Simulation summary

Crystal & Space group & System & Theory & Remark & Result \\
\hline
Ta2AlC & R3m & neutral H interstitial, 28-atom cell & HISS & - & density of states within about 0.4 eV of the Fermi level 0.252 states/eV per atom \\
rhombohedral RaPtCl$_6$ & R-3m & - & HSE06 & - & calculated band gap 3.0 eV \\
TiAuAl2 & P4/mmm & neutral Al vacancy, 32-atom cell, from the pure elements & r2SCAN+SOC & - & formation energy 2.1 eV \\
Sc2GeSe4 & R3m & - & revM11 & - & calculated widest gap near the Fermi level 4.642 eV; calculated gap between filled and empty levels 4.642 eV \\
orthorhombic Y$_2$Pd$_3$AgAl$_4$ & C222 & Au incorporated on the Pd sublattice (Au$_{Pd}$) (4-fold site), 1 in 9 & r2SCAN-L & - & density of states within about 0.4 eV of the Fermi level 0.598 states/eV per atom \\
FeAl6 & Cmcm & Zr substituting for Al (site 2 of 3), 1 in 24 & r2SCAN & - & lattice constant a 7.470 Å; lattice constant b 6.492 Å; lattice constant c 8.639 Å; change in volume per atom 1.994 % \\
PbRu2TiO6 & R3 & Sn substituting for Pb, 1 in 4 & HSE06 & doubtful: it includes the strain energy of another functional's geometry & substitution energy -1.6 eV \\
(10-10) hexagonal TaCo$_3$ surface & P6$_3$/mmc & 8.8 Å film & HSE06 & - & work function 4.7 eV \\
trigonal W$_2$AlInO$_8$ & P-3m1 & - & LDA & - & mean electron effective mass 2.10 electron masses \\
LaNi4Cu & F-43m & Cd substituting for Cu, 1 in 4 & LDA & doubtful: it includes the strain energy of another functional's geometry & substitution energy -0.7 eV \\
rutile GeO$_2$ & - & Rh incorporated on the Ge sublattice (Rh$_{Ge}$), 1 in 8 & DD-RSH-CAM & doubtful: differences from other cells or methods may come from unequal k-meshes, smearings or other settings & largest spin moment on one atom 0.717 μB \\
triclinic Pt$_5$Cu$_3$ & P1 & - & rev-vdW-DF2 & - & density of states within about 0.4 eV of the Fermi level 0.878 states/eV per atom \\